DFT results

r2SCAN gives 3R-AlCuO2 an αV/3 at 300 K (r2SCAN, full QHA) of 6.6 ppm/K, a r²SCAN fraction of the positive part of CTE(300 K) compensated by modes with γi < 0 of 0.00 % and a r2SCAN-calculated κph/CLTE at T = 300 K of 9.43 MW/m. Measurements on it find a linear thermal expansion coefficient of 11 10⁻⁶/K (delafossite, along a).
r2SCAN+rVV10 gives AlInO3 (space group P6_3/mmc, no. 194) an αV/3 at 300 K (r2SCAN, full QHA) of 5.1 ppm/K, a fraction of the positive contribution to thermal expansion canceled by modes with negative Grüneisen parameters at 300 K (dispersion-corrected r2SCAN) of 3 % and a thermoelastic damping (TED) relaxation strength Δ (300 K, r2SCAN with dispersion) of 5.15 parts per thousand.
r2SCAN gives D011 Al3Ni an αV/3 at 300 K (r2SCAN, full QHA) of 12.2 ppm/K, a r²SCAN fraction of the positive part of CTE(300 K) compensated by modes with γi < 0 of 0.00 % and a Young's modulus × (r2SCAN average linear CTE at 300 K)² of 24.7 J/(m³ K²).
r2SCAN gives Ga4Ni8HfMg3 (space group Pm-3m, no. 221) an αV/3 at 300 K (r2SCAN, full QHA) of 16.1 ppm/K and a r²SCAN fraction of the positive part of CTE(300 K) compensated by modes with γi < 0 of 0.00 %.
r2SCAN gives delafossite CuScO2 (space group R-3m) an αV/3 at 300 K (r2SCAN, full QHA) of 3.7 ppm/K and a r²SCAN fraction of the positive part of CTE(300 K) compensated by modes with γi < 0 of 37 %.
r2SCAN gives 3R-GaCuO2 an αV/3 at 300 K (r2SCAN, full QHA) of 7.0 ppm/K, a r²SCAN fraction of the positive part of CTE(300 K) compensated by modes with γi < 0 of 1 % and a r2SCAN-calculated κph/CLTE at T = 300 K of 4.31 MW/m.
r2SCAN predicts that Bi4Au3Sm3 (space group I-43d, no. 220) has an αV/3 at 300 K (r2SCAN, full QHA) of 15.9 ppm/K and a r²SCAN fraction of the positive part of CTE(300 K) compensated by modes with γi < 0 of 0.00 %.
r2SCAN gives MgCo2O4 (space group Fd-3m) an αV/3 at 300 K (r2SCAN, full QHA) of 4.6 ppm/K, a r²SCAN fraction of the positive part of CTE(300 K) compensated by modes with γi < 0 of 5 % and a r2SCAN-calculated κph/CLTE at T = 300 K of 14.26 MW/m.
r2SCAN predicts that Cu3Si (space group Pmmn, no. 59) has an αV/3 at 300 K (r2SCAN, full QHA) of 19.1 ppm/K, a r²SCAN fraction of the positive part of CTE(300 K) compensated by modes with γi < 0 of 0.00 % and a Young's modulus × (r2SCAN average linear CTE at 300 K)² of 50.4 J/(m³ K²). When Cu3Si (phase not stated) is measured, the linear thermal expansion coefficient is 14.6 10⁻⁶/K.
r2SCAN predicts that Co4Zn9 (space group I-43m) has an αV/3 at 300 K (r2SCAN, full QHA) of 17.3 ppm/K, a r²SCAN fraction of the positive part of CTE(300 K) compensated by modes with γi < 0 of 0.00 % and an absolute deviation of the average CLTE at 300 K from 21 × 10⁻⁶/K, calculated with r²SCAN of 5.2 ppm/K.
r2SCAN predicts that ScHfInN (space group P-6m2) has an αV/3 at 300 K (r2SCAN, full QHA) of 8.2 ppm/K and a r²SCAN fraction of the positive part of CTE(300 K) compensated by modes with γi < 0 of 0.00 %.
r2SCAN predicts that NiAs-type MnSe (space group P63/mmc) has an αV/3 at 300 K (r2SCAN, full QHA) of 17.8 ppm/K and a r²SCAN fraction of the positive part of CTE(300 K) compensated by modes with γi < 0 of 0.00 %.
r2SCAN gives CoO2 (space group Pbcn, no. 60) an αV/3 at 300 K (r2SCAN, full QHA) of 6.1 ppm/K, a r²SCAN fraction of the positive part of CTE(300 K) compensated by modes with γi < 0 of 0.00 % and a mismatch between the r2SCAN average linear thermal expansion coefficient over 300–1000 K and 11 × 10⁻⁶/K of 2.9 ppm/K.
r2SCAN predicts that Ge3N4 (space group P31c) has an αV/3 at 300 K (r2SCAN, full QHA) of 1.8 ppm/K, a r²SCAN fraction of the positive part of CTE(300 K) compensated by modes with γi < 0 of 13 % and a r2SCAN-calculated κph/CLTE at T = 300 K of 25.00 MW/m.
r2SCAN gives Al6MgCa3O13 (space group R3m, no. 160) an αV/3 at 300 K (r2SCAN, full QHA) of 2.2 ppm/K and a r²SCAN fraction of the positive part of CTE(300 K) compensated by modes with γi < 0 of 47 %.
r2SCAN predicts that Nd2Zn6PbGe2 (space group Amm2) has an αV/3 at 300 K (r2SCAN, full QHA) of 25.3 ppm/K, a r²SCAN fraction of the positive part of CTE(300 K) compensated by modes with γi < 0 of 0.00 % and a Young's modulus × (r2SCAN average linear CTE at 300 K)² of 49.3 J/(m³ K²).
r2SCAN gives Pd16Se7 (space group I-43m, no. 217) an αV/3 at 300 K (r2SCAN, full QHA) of 11.9 ppm/K and a r²SCAN fraction of the positive part of CTE(300 K) compensated by modes with γi < 0 of 4 %.